Computed values

Q: What does PBEsol on HSE06 geometries give for Sn on Ga's site next to a vacancy of As in zinc-blende GaAs (F-43m) (charge +1, spin 1/2, about Cs symmetry, nucleus: Ga with 4 As at 2.45 to 2.47 Å, 4.15 Å from the atom with the most spin) (remark: this charge is never the stable one; the isotropic part lacks core polarization)?
A: The isotropic ⁶⁹Ga hyperfine coupling a is 144 MHz and the axial ⁶⁹Ga hyperfine coupling b (A∥ = a + 2b) is 4.90 MHz.

Q: What does PBEsol on HSE06 geometries give for the Be–S complex (BeGa–SO) in β-gallia (C2/m) (charge 0, spin 1/2, on the Ga site with 4 O at a mean 1.84 Å and the O site with 3 Ga at a mean 1.91 Å, about Cs symmetry, nucleus: Ga with 4 O at 1.83 to 1.87 Å, 3.25 Å from the atom with the most spin, mean of 2 alike) (remark: this charge is never the stable one; the isotropic part lacks core polarization)?
A: The isotropic ⁶⁹Ga hyperfine coupling a is -11.0 MHz and the axial ⁶⁹Ga hyperfine coupling b (A∥ = a + 2b) is 0.30 MHz.

Q: What does hybrid DFT (HSE06) give for the As–Cd complex (AsN–CdGa) in wurtzite gallium(III) nitride (charge 0, spin 1/2, about Cs symmetry, nucleus: Ga with 4 N at 1.91 to 1.97 Å, 3.31 Å from the atom with the most spin) (remark: the isotropic part lacks core polarization)?
A: The isotropic ⁶⁹Ga hyperfine coupling a is -10.7 MHz and the axial ⁶⁹Ga hyperfine coupling b (A∥ = a + 2b) is 0.33 MHz.

Task: estimate the DD-PBE0 on HSE06 geometries result for the Cd–vacancy complex (CdGa–VP) in cubic gallium(III) phosphide (charge +1, spin 1/2, about Cs symmetry, nucleus: Ga with 4 P at 2.36 to 2.39 Å, 3.7 Å from the atom with the most spin, mean of 2 alike) (remark: this charge is never the stable one; the isotropic part lacks core polarization).
Answer: isotropic ⁶⁹Ga hyperfine coupling a 23.7 MHz and axial ⁶⁹Ga hyperfine coupling b (A∥ = a + 2b) 1.72 MHz